HSE gives monoclinic MgCdZn<sub>2</sub>Si<sub>2</sub>O<sub>8</sub> (space group C2, No. 5) (remark: doubtful: it includes the strain energy of another functional's geometry) an enthalpy of mixing ΔH<sub>mix</sub> from the I212121 end members CdZnSiO<sub>4</sub> and MgZnSiO<sub>4</sub> of 13.68 meV atom⁻¹.